Ti(HI)(NH)I2/TiN(100) with mixed N/Ti termination | rev-vdW-DF2 (remark: some starts fell apart, so it may be short-lived) | d(Ti–N) in the adsorbate: 1.80 angstrom | d(N–H) in the adsorbate: 1.02 angstrom